Compound; Space group; Functional; Theoretical Eg^dir − Eg (DD-RSH-CAM) [eV]
NaLaTi2O6; Pmc21; DD-RSH-CAM with spin-orbit coupling; 0.05
Na2HgSiO4; Pc; DD-RSH-CAM with spin-orbit coupling; 0.06
CuGaGe2N4; I-4; DD-RSH-CAM with spin-orbit coupling; 0.04
SrAl2O4; C2; DD-RSH-CAM with spin-orbit coupling; 0.15
CaY2Te4; Pnma; DD-RSH-CAM with spin-orbit coupling; 0.00
TlSbSi2S6; C2/c; DD-RSH-CAM with spin-orbit coupling; 0.04
MgThN2; Imma; DD-RSH-CAM with spin-orbit coupling; 0.08
NiAs-type MgSe; -; DD-RSH-CAM with spin-orbit coupling; 0.16